Calculated properties

Task: estimate the rev-vdW-DF2 result for Ru(Me-amd) adsorbed on Ru(10-15) precovered with 13.3 O per nm² (1.35 nm² cell, Me-amd: N,N'-dimethylacetamidinate) (remark: this method missed its lab check on clean surfaces; the layer rearranges into a higher form than its reference, and a lower one may exist; the search may have missed a lower arrangement of the layer).
Answer: formation energy (against Ru(s), CH4(g), NH3(g) and H2(g)) 4.26 eV

Q: What does r2SCAN+rVV10 give for a free-standing (-111) film of 6 cation layers cut from monoclinic (P21/c) HfO2 (bare, doped with 2 Lu for Hf and 1 O vacancy per 44 Å² cell, dopants in the second cation layer) (remark: not checked against measurements; includes a move of the O vacancy to the surface; the k-mesh can miss a band edge; 4f levels left out)?
A: The electron affinity (face near the dopants) is 1.99 eV.

Task: estimate the r2SCAN on HSE06 geometries result for the Mg$_\text{Ga}$-In$_\text{Ga}$ complex in beta-gallium oxide (space group C2/m) (charge +1, spin 1, on the Ga site with 6 O at a mean 2.00 Å and the Ga site with 6 O at a mean 2.00 Å, about C1 symmetry, nucleus: O with 2 Ga at 1.91 to 2.10 Å and 1 Mg at 2.12 Å, 3.17 Å from the atom with the most spin).
Answer: quadrupole coupling eQVzz/h of ¹⁷O -11.5 MHz and net spin on the atom (in its Voronoi cell) 0.750 electrons

Q: What does CCSD(T)//ωB97X-D3(BJ) give for gaseous VH(NHMe)3 (name: hydridotris(methylamido)vanadium) (remark: not checked against measurements; a large triples correction)?
A: The vertical ionization energy is 6.75 eV, the adiabatic ionization energy is 6.08 eV and the anion vertical detachment energy is 1.27 eV.

Q: What does HSE06 on r2SCAN geometries give for an O atom (bonded to 3 Ga; 2.67 Å from the defect) at interstitial H (charge -1; as H on metal; nearest metals Ga at 1.6 Å, Ga at 2.7 Å, Ga at 3.2 Å, Ga at 3.2 Å and Zn at 3.4 Å) in amorphous gallium zinc oxide with an atomic Ga:Zn ratio of 5:1 (remark: such values missed their lab check; a learned potential made the glass; usually not the lowest form at this charge; includes a lasting rearrangement of the glass)?
A: The quadrupole coupling C_Q of ¹⁷O is 5.29 MHz.

Q: What does ωB97M-V//r2SCAN+rVV10 give for the reaction Si(OCH3)4* + 4 H* (on O) → Si vacancy holding 4 H + Si(OCH3)4(g) at a top Si atom (originally bonded to 4 O) on a-SiO$_2$ with free OH at 1.4 per nm² (1.45 nm² slab cell) (remark: not checked against measurements; a state may be metastable; another Si also takes a fifth neighbour, which the equation doesn't show; one patch of a glass that a learned potential made; the site is in a strained three-membered ring; the surface is metastable, as it has a lower form)?
A: The desorption energy of the etch product is 1.78 eV.

Task: estimate the HSE06 result for an Al vacancy near the interface of Si3N4 on the polar faces of Al0.25Ga0.75N (1.4 Å into the Al0.25Ga0.75N from interface 2, the N face, (000-1), of Al0.25Ga0.75N against Si3N4, at a site bonded to 4 N) (remark: one site in one model; a metastable level; includes a wider rearrangement of the stack; this method missed its lab check; includes rebonding).
Answer: vertical level above valence band of Al0.25Ga0.75N (charge +2 to +1) 3.15 eV, relaxation energy after the vertical transition (charge +2 to +1) 1.93 eV and mass-weighted displacement ΔQ between the charge states (+2/+1) 15.5 amu^½ Å

Task: estimate the r2SCAN result for Bi on Si's site in ZrSiO4 (space group I41/amd).
Answer: distance from the Bi atom to its nearest neighbour, O (charge +1) 1.94 Å, displacement of the Bi atom from the lattice site (charge +1) 0.30 Å, distance from the Bi atom to its nearest neighbour, O (charge 0) 2.04 Å, displacement of the Bi atom from the lattice site (charge 0) 0.55 Å, distance from the Bi atom to its nearest neighbour, O (charge -1) 2.11 Å and displacement of the Bi atom from the lattice site (charge -1) 0.65 Å

Q: What does RPBE//r2SCAN+rVV10 give for the reaction HfBr2* + F* + SiBr4(g) → HfBr3* + SiFBr3(g) at a top Hf atom (originally bonded to 6 F; already out on the surface, 6.3 Å from its lattice site) on F-covered monoclinic HfO$_2$($\bar{1}$11), 18.3 F atoms/nm² (surface: rebuilt, cell area: 1.31 nm²) (remark: not checked against measurements; the surface has many rebuilt forms, and lower ones may exist; the surface is metastable, as it has a lower form)?
A: The reaction energy of the ligand's uptake is -0.08 eV.

Task: estimate the HSE06 on r2SCAN+rVV10 geometries result for P42/nmc tetragonal Hf$_{0.5}$Zr$_{0.5}$O$_2$ containing 6.25% tin on the metal sites (ε$_{xx}$ = ε$_{yy}$ = -2% referred to the polar phase's (001) plane, this phase's own lowest-energy orientation, one SQS realization, Hf$_{15}$Zr$_{15}$Sn$_2$O$_{64}$) (remark: the same calculation in r2SCAN+rVV10 missed its lab check).
Answer: energy relative to the polar Pca21 film 36.2 meV per formula unit

Task: estimate the RPBE//r2SCAN+rVV10 result for the reaction NH2* + H* → NH3(g) (recombinative desorption) at two neighbouring top atoms (In-NH2 and In-H) on H/InN(0001), with the reaction site excluded from the H coverage (H on 3 of every 4 surface atoms, 1.30 nm² slab cell) (remark: not checked against measurements; a structure isn't fully relaxed; its electronic state is in doubt; the surface rearranged as it relaxed).
Answer: reaction energy (to the adsorbed products, before desorption) -0.31 eV and desorption energy of the gaseous product 0.84 eV

Task: estimate the RPBE result for a single adsorbed platinum atom on (0001)-oriented cobalt strained 1.5% in biaxial tension.
Answer: distance to the nearest Co atom (at its lowest site) 2.43 Å, height above the clean surface's outermost atom (at its lowest site) 1.92 Å, Bader charge (at its lowest site) -0.52 e, magnitude of its Hirshfeld spin moment (at its lowest site) 0.62 μB and energy in the hcp hollow less that in the fcc hollow -0.134 eV